Calculated properties

PtNi3GeSi3 (Pm) by revTPSS (remark: doubtful: it includes the strain energy of another functional's geometry) => mixing energy relative to Pt4GeSi3 and Ni4GeSi3 in the Pm structure -0.083 meV/atom